Formula & System & Functional & Remark & Bader partial charge on the reacting W atom in the transition-state structure [e] & Bader partial charge on the reacting C atom in the transition-state structure [e] & Bader partial charge on the reacting H atom in the transition-state structure [e] \\
\hline
bare W(110) & reaction Zr(NMe2)4 → C8H23N4Zr* + H* (by C-H scission; Zr(NMe2)4 = tetrakis(dimethylamido)zirconium) at a full inhibitor layer of acetic acid (bound by AcOH → C2H3O2* + ½ H2; 7.4 per nm²), 1.48 nm² cell & r²SCAN+rVV10 & the inhibitors move aside, over an unknown barrier & 0.16 & 0.55 & -0.25 \\